Simulation summary

Q: What does r2SCAN+rVV10 give for TlGdMnS3 (space group Cmcm)?
A: The spacing between the uppermost valence band and the next one of like spin is 0.13 eV.

Q: What does DFT (r2SCAN) give for cubic Al₄MgCa (space group F4̄3m, cubic)?
A: The shear elastic modulus is 25.8 GPa, the tensile modulus is 68.0 GPa, the Poisson ratio is 0.32, the density is 2.39 g/cm³, the bulk modulus −V(∂P/∂V) is 63.3 GPa and the A^U is 0.06.

Q: What does r2SCAN+rVV10 shifted to the HSE06 gap give for monoclinic AgCsPS₃ (space group C2/m, monoclinic)?
A: The RI (long-wavelength limit) is 2.15, the electronic contribution to the dielectric constant is 4.63, the refractive index at 589 nm is 2.24, the birefringence in the long-wavelength limit is 0.065, the optical anisotropy Δn (589 nm) is 0.076 and the Vd is 16.

Task: estimate the DFT (r2SCAN) result for cubic NbScYb₂O₆ (space group Fm3̄m, cubic).
Answer: volume per atom 12.8 Å³ per atom

Task: estimate the r2SCAN+rVV10 result for triclinic C₁₆H₁₅AgClN₃ (space group P1̄, triclinic).
Answer: Ag 4d electron count per atom (filled states) 9.7, band center ε_4d − E_VBM of occupied Ag states -2.64 eV, C 2p electron count per atom (filled states) 2.9, band center ε_2p − E_VBM of occupied C states -5.13 eV, N 2p electron count per atom (filled states) 2.9 and band center ε_2p − E_VBM of occupied N states -6.14 eV

Task: estimate the DFT (r2SCAN) result for rhombohedral Al₆Ga₁₂Mg (space group R3̄m, rhombohedral).
Answer: Ga 4s electron count per atom (filled states) 1.2, mean energy of the filled gallium 4s states measured from the Fermi level -5.83 eV, Ga 4p electron count per atom (filled states) 2.0, mean energy of the filled gallium 4p states measured from the Fermi level -3.82 eV, Al 3p electron count per atom (filled states) 1.9 and mean energy of the filled aluminum 3p states measured from the Fermi level -4.63 eV

Task: estimate the r2SCAN+rVV10 result for monoclinic Ni(C₂H₈N₂)(C₂O₄) (space group C2/m, monoclinic).
Answer: shortest N–H distance 1.02 Å, shortest H–C distance 1.09 Å, shortest C–O distance 1.26 Å and shortest Ni–O distance 2.07 Å

Task: estimate the DFT (r2SCAN) result for tetragonal Pd₄CrV (space group P4/mmm, tetragonal).
Answer: formation energy -0.20 eV per atom

Q: What does DFT (r2SCAN) give for ScAg6Si2 (space group P4/mmm)?
A: The bare Drude plasma energy is 5.08 eV, the minimum unscreened plasma energy over polarizations is 4.89 eV, the energy of the lowest-lying plasmon is 10.58 eV, the quasi-static Q_LSPR (−ε1/ε2) at 633 nm is 0.41, the solar absorptance of an opaque sample is 34 % and the VLT (10 nm film) is 32 %.

Task: estimate the hybrid DFT (HSE06) result for orthorhombic NpPaTlO₆ (space group Imma, orthorhombic).
Answer: calculated Eg^dir 3.74 eV

Task: estimate the DFT (r2SCAN) result for NpCoC2 (space group Amm2).
Answer: C 2p electron count per atom (filled states) 3.1 and mean energy of the filled carbon 2p states measured from the Fermi level -5.03 eV

Task: estimate the DFT (r2SCAN) result for tetragonal Pt₃CoCa₂Si₄ (space group P4̄m2, tetragonal).
Answer: shortest Co–Si distance 2.40 Å, shortest Pt–Si distance 2.40 Å and shortest Ca–Pt distance 3.16 Å

Q: What does DFT (r2SCAN) give for cubic Cu₃La₃As₄ (space group I4̄3d, cubic)?
A: The bulk modulus is 83 GPa.

Task: estimate the DFT (r2SCAN) result for Ca2La2Y (space group P-3m1).
Answer: logarithmic derivative of the magnetic moment with respect to volume 0.63 and bulk modulus −V(∂P/∂V) 23.6 GPa

Task: estimate the r2SCAN+rVV10 result for monoclinic PuCe₂Cs₃Se₆ (space group C2/m, monoclinic).
Answer: opposite-spin valence band edge below the VBM 1.60 eV and width of the fully spin-polarized energy window above the CBM 0.60 eV

Q: What does DFT (r2SCAN) give for hexagonal PtV₂N (space group P6₃/mmc, hexagonal)?
A: The Fermi-level density of states g(EF) in the presence of SOC is 0.63 per eV per atom and the cohesion energy calculated with SO coupling is 5.74 eV per atom.

Task: estimate the r2SCAN+U shifted to the HSE06 gap result for monoclinic V₂O₄H (space group Pm, monoclinic).
Answer: refractive index (589 nm, 35° from c) 3.30, n (E ∥ b, λ = 589 nm) 3.68 and refractive index n at 38° from [100] (λ = 589 nm) 3.87

Q: What does DFT (r2SCAN) give for tetragonal PtK₃F₇ (space group P4/mbm, tetragonal)?
A: The m*_DOS (electrons) is 17 m_e, the effective density of states for electrons at T = 300 K is 1.8e+21 per cm³, the ΔE to next CB is 0.00 eV, the mh* is 14 m_e, the density-of-states mass md* for holes is 21 m_e and the effective DOS Nv (T = 300 K) is 2.3e+21 per cm³.

Task: estimate the r2SCAN+rVV10 result for monoclinic Cr₂MnTe₆ (space group C2/m, monoclinic).
Answer: elastic constant C44 17.0 GPa, elastic constant C55 12.3 GPa, elastic constant C66 20.1 GPa, elastic constant C15 1.8 GPa, elastic constant C25 3.0 GPa and elastic constant C35 9.7 GPa

Task: estimate the DFT (r2SCAN) result for hexagonal PdPrSb (space group P6₃/mmc, hexagonal).
Answer: Fermi-level DOS projected onto Pr 5d orbitals (per eV per Pr atom) 0.72, Fermi-level DOS projected onto Pd 4d orbitals (per eV per Pd atom) 0.095, Fermi-level DOS projected onto Sb 5s orbitals (per eV per Sb atom) 0.005 and Fermi-level DOS projected onto Sb 5p orbitals (per eV per Sb atom) 0.073

Q: What does r2SCAN+U shifted to the HSE06 gap give for CaSnVF6 (space group P-31c)?
A: The real part of the refractive index at 589 nm with the electric field perpendicular to c is 1.68 and the refractive index nc at 589 nm is 1.66.

Task: estimate the r2SCAN+rVV10 result for orthorhombic BaLiK₂Br₅ (space group Cmc2₁, orthorhombic).
Answer: K 3p electron count per atom (filled states) 6.0, band center ε_3p − E_VBM of occupied K states -12.01 eV, Ba 5p electron count per atom (filled states) 6.0, band center ε_5p − E_VBM of occupied Ba states -11.30 eV, Br 4p electron count per atom (filled states) 5.8 and band center ε_4p − E_VBM of occupied Br states -1.16 eV

Q: What does hybrid DFT (HSE06) give for rhombohedral ThRaSb₂ (space group R3̄m, rhombohedral)?
A: The calculated band gap is 0.37 eV.

Task: estimate the r2SCAN+rVV10 result for monoclinic C₁₀H₈O₆Zn (space group C2/c, monoclinic).
Answer: pressure derivative of the band gap 38.1 meV/GPa, calculated volume deformation potential of the band gap aV -0.48 eV, calculated dE_g^dir/d ln V -0.71 eV and bulk modulus −V(∂P/∂V) 12.7 GPa